Simulation summary

When La6CmO12 [R-3, No. 148] is calculated with r²SCAN shifted to the HSE06 gap, the refractive index at 589 nm (across c) is 2.48 and the refractive index at 589 nm (along c) is 2.39.
We ran r²SCAN+U+rVV10 shifted to the HSE06 gap on WMo2O8 [C2/m] and found that its refractive index at 589 nm (along b) is 0.68, its refractive index at 589 nm (along a) is 1.32 and its refractive index at 589 nm (perpendicular to the ab plane) is 1.97.
We ran r²SCAN+rVV10 shifted to the HSE06 gap on C15H14O2 [P-1, No. 2] and found that its refractive index at 589 nm (nearly perpendicular to the ac plane) is 1.62, its refractive index at 589 nm (at 32° from a) is 1.95 and its refractive index at 589 nm (at 34° from c) is 2.10.
We ran r²SCAN+rVV10 shifted to the HSE06 gap on YInSeS [R3m, No. 160] and found that its refractive index at 589 nm (across c) is 3.14 and its refractive index at 589 nm (along c) is 3.37.
When BiCrO3 (bismuth chromite) [R3c, No. 161] is calculated with r²SCAN+U shifted to the HSE06 gap, the refractive index at 589 nm (across c) is 2.57 and the refractive index at 589 nm (along c) is 2.51.
We ran r²SCAN+U shifted to the HSE06 gap on Sr2NiSbO6 [I4/m, No. 87] and found that its refractive index at 589 nm (across c) is 4.03 and its refractive index at 589 nm (along c) is 3.41.
When C17H16Cl2N2 [P-1, No. 2] is calculated with r²SCAN+rVV10 shifted to the HSE06 gap, the refractive index at 589 nm (at 37° from a) is 1.81, the refractive index at 589 nm (at 39° from c) is 1.84 and the refractive index at 589 nm (at 28° from b) is 1.97.
We ran r²SCAN shifted to the HSE06 gap on α-barium hexafluorozirconate and found that its refractive index at 589 nm (at 7° from a) is 1.57, its refractive index at 589 nm (along b) is 1.58 and its refractive index at 589 nm (nearly perpendicular to the ab plane) is 1.59.
When K2Pu(BO3)2 [R-3m, No. 166] is calculated with r²SCAN shifted to the HSE06 gap, the refractive index at 589 nm (across c) is 1.82 and the refractive index at 589 nm (along c) is 1.68.
When Ag3Mg2P5O16 [P2/c, No. 13] is calculated with r²SCAN shifted to the HSE06 gap, the refractive index at 589 nm (along b) is 1.63, the refractive index at 589 nm (at 24° from c) is 1.64 and the refractive index at 589 nm (at 25° from a) is 1.66.
When Rb3Sm2ErS6 [C2/m, No. 12] is calculated with r²SCAN+rVV10 shifted to the HSE06 gap, the refractive index at 589 nm (perpendicular to the ab plane) is 2.18, the refractive index at 589 nm (along b) is 2.30 and the refractive index at 589 nm (along a) is 2.30.
We ran r²SCAN+rVV10 shifted to the HSE06 gap on Na2Sc2USe6 [C2/m, No. 12] and found that its refractive index at 589 nm (perpendicular to the ab plane) is 2.32, its refractive index at 589 nm (at 39° from b) is 2.65 and its refractive index at 589 nm (at 39° from a) is 2.67.
When Tl2CaO2 [R-3m, No. 166] is calculated with r²SCAN+rVV10 shifted to the HSE06 gap, the refractive index at 589 nm (across c) is 2.99 and the refractive index at 589 nm (along c) is 2.80.
When CaEu(CN2)Br2 [Cm, No. 8] is calculated with r²SCAN shifted to the HSE06 gap, the refractive index at 589 nm (at 22° from c) is 1.81, the refractive index at 589 nm (along b) is 1.83 and the refractive index at 589 nm (at 15° from a) is 2.05.
We ran r²SCAN+U shifted to the HSE06 gap on InGaUCl6 [P-31c, No. 163] and found that its refractive index at 589 nm (across c) is 1.93 and its refractive index at 589 nm (along c) is 1.87.
When LiH2SeI [Pmma, No. 51] is calculated with r²SCAN shifted to the HSE06 gap with spin–orbit coupling, the refractive index at 589 nm (along a) is 1.86, the refractive index at 589 nm (along b) is 2.01 and the refractive index at 589 nm (along c) is 2.14.
When C10H8Br2N2Pd [C2/c] is calculated with r²SCAN+rVV10 shifted to the HSE06 gap, the refractive index at 589 nm (at 23° from c) is 1.70, the refractive index at 589 nm (along b) is 2.25 and the refractive index at 589 nm (at 44° from a) is 2.36.
When BaZnF4 (barium zinc fluoride) [Cmc21, No. 36] is calculated with r²SCAN shifted to the HSE06 gap, the refractive index at 589 nm (along a) is 1.54, the refractive index at 589 nm (along b) is 1.52 and the refractive index at 589 nm (along c) is 1.53. In experiments on BaZnF4 (Cmc21), the refractive index is 1.517 (at 530 nm, middle principal value) and the refractive index is 1.517 (at 530 nm, along c).
When C12H32Br2CuO10 [P-1, No. 2] is calculated with r²SCAN+rVV10 shifted to the HSE06 gap, the refractive index at 589 nm (nearly perpendicular to the bc plane) is 1.57, the refractive index at 589 nm (at 4° from c) is 1.58 and the refractive index at 589 nm (at 20° from b) is 1.69.
When CsKTcI6 [P312, No. 149] is calculated with r²SCAN+rVV10 shifted to the HSE06 gap, the refractive index at 589 nm (across c) is 2.32 and the refractive index at 589 nm (along c) is 2.51.
When Si (silicon) [P2221, No. 17] is calculated with r²SCAN shifted to the HSE06 gap, the refractive index at 589 nm (along a) is 3.97, the refractive index at 589 nm (along b) is 4.10 and the refractive index at 589 nm (along c) is 4.02. As measured, Si (Fd-3m) has a refractive index of 3.42 (infrared) and a refractive index of 3.44 (infrared).
We ran r²SCAN shifted to the HSE06 gap on Y3Ge6N11 [P4bm, No. 100] and found that its refractive index at 589 nm (across c) is 2.30 and its refractive index at 589 nm (along c) is 2.29.
We ran r²SCAN shifted to the HSE06 gap on SrAl4S7 [Pmn21, No. 31] and found that its refractive index at 589 nm (along a) is 2.20, its refractive index at 589 nm (along b) is 2.17 and its refractive index at 589 nm (along c) is 2.17.
When TbTaO4 [C2/c] is calculated with r²SCAN shifted to the HSE06 gap, the refractive index at 589 nm (at 54° from a) is 2.04, the refractive index at 589 nm (along b) is 2.04 and the refractive index at 589 nm (at 14° from c) is 2.14.
When Ag5Zn2F12 [C2/m, No. 12] is calculated with r²SCAN shifted to the HSE06 gap, the refractive index at 589 nm (along b) is 1.98, the refractive index at 589 nm (at 36° from c) is 1.49 and the refractive index at 589 nm (at 50° from a) is 1.74.
When K6TlF12 [R-3] is calculated with r²SCAN shifted to the HSE06 gap, the refractive index at 589 nm (across c) is 1.46 and the refractive index at 589 nm (along c) is 1.44.
We ran r²SCAN+rVV10 shifted to the HSE06 gap on CsScP2S7 [C2, No. 5] and found that its refractive index at 589 nm (nearly perpendicular to the ab plane) is 2.22, its refractive index at 589 nm (along b) is 2.29 and its refractive index at 589 nm (at 5° from a) is 2.36.
When Np3PN6 [Cmc21, No. 36] is calculated with r²SCAN shifted to the HSE06 gap, the refractive index at 589 nm (along a) is 2.66, the refractive index at 589 nm (along b) is 3.01 and the refractive index at 589 nm (along c) is 3.38.
We ran r²SCAN shifted to the HSE06 gap on Sr2Cu5F14 [C2/c, No. 15] and found that its refractive index at 589 nm (perpendicular to the ab plane) is 1.53, its refractive index at 589 nm (along b) is 1.57 and its refractive index at 589 nm (along a) is 1.58.
When Pr2NF3 [C2/m, No. 12] is calculated with r²SCAN shifted to the HSE06 gap, the refractive index at 589 nm (at 33° from a) is 1.94, the refractive index at 589 nm (at 43° from c) is 2.01 and the refractive index at 589 nm (along b) is 2.04.
When Ba2In2O5 (barium indate) [Pmm2, No. 25] is calculated with r²SCAN shifted to the HSE06 gap, the refractive index at 589 nm (along a) is 2.14, the refractive index at 589 nm (along b) is 2.20 and the refractive index at 589 nm (along c) is 2.16.
When FrMg4Sb3 [P4/mmm, No. 123] is calculated with r²SCAN+rVV10 shifted to the HSE06 gap, the refractive index at 589 nm (across c) is 3.35 and the refractive index at 589 nm (along c) is 3.36.